First-principles data

Hf5MnSb2 (C2/c), neutral Mn vacancy, 32-atom cell, from the pure elements | SevenNet-l3i5 (machine-learned potential) | formation energy 2.1 eV
CaRu6P4 (P-6m2), neutral vacancy on the Ru sublattice (11-fold site), 33-atom cell, from the pure elements | PET-MAD-S 1.6 (machine-learned potential) | formation energy 1.2 eV
Ti4Cr2C3N3 (P3m1), neutral antisite Cr on the Ti sublattice (site 4 of 4), 48-atom cell, from the pure elements | r2SCAN meta-GGA | formation energy 2.6 eV
Ti6Ga2O (Fm-3m), neutral O self-interstitial, 36-atom cell, from the pure elements | MACE-MPA-0 (machine-learned potential) | formation energy -3.5 eV
InAlP2 (Cm), neutral F interstitial defect, 36-atom cell, from the pure elements | DFT-LDA (remark: doubtful: it includes the strain energy of another functional's geometry) | formation energy -2.8 eV
TiMo3S6Se2 (Pm), neutral antisite Ti on the Mo sublattice (site 3 of 3), 24-atom cell, from the pure elements | TM (remark: doubtful: it includes the strain energy of another functional's geometry) | formation energy -0.3 eV
Cd3Hg2Te5 (Cm), neutral vacancy on the Te sublattice (next to 3 Cd and 1 Hg), 30-atom cell, from the pure elements | DFT-LDA (remark: doubtful: it includes the strain energy of another functional's geometry) | formation energy 2.3 eV
La3Cu4P4O2 (I4/mmm), neutral antisite P on the Cu sublattice, 26-atom cell, from the pure elements | HSE06 hybrid DFT (remark: doubtful: it includes the strain energy of another functional's geometry) | formation energy 1.8 eV
Ba6HfO8 (Fm-3m), neutral Ba vacancy, 30-atom cell, from the pure elements | DFT (PBEsol) | formation energy 6.8 eV
Mg2Sn3ZnO6 (Pm), neutral vacancy on the Mg sublattice (site 2 of 2), 24-atom cell, from the pure elements | r2SCAN+rVV10 (remark: doubtful: it includes the strain energy of another functional's geometry) | formation energy 5.8 eV
In5AlPSb5 (P1), neutral antisite Al on the In sublattice (site 1 of 5), 36-atom cell, from the pure elements | HSE06 hybrid DFT (remark: doubtful: it includes the strain energy of another functional's geometry) | formation energy -0.3 eV
H6CdI2C2N2O2 (P-1), neutral Ar interstitial defect, 30-atom cell, from the pure elements | r2SCAN+D3(BJ) | formation energy 1.0 eV
NbWS2Te2, neutral vacancy on the W sublattice in a sheet, 36-atom cell, from the pure elements | r2SCAN meta-GGA | formation energy 3.0 eV
Hf3Ni4Si2 (P31m), neutral vacancy on the Ni sublattice (9-fold site), 27-atom cell, from the pure elements | PET-OMat-S (machine-learned potential) | formation energy 1.0 eV
Hf2FeCu (Fm-3m), neutral Hf-on-Fe antisite, 32-atom cell, from the pure elements | PET-OMat-S (machine-learned potential) | formation energy 2.2 eV
Ta2Pt9Ni (P4/mmm), neutral antisite Ta on the Pt sublattice (site 1 of 4), 24-atom cell, from the pure elements | r2SCAN meta-GGA | formation energy -1.1 eV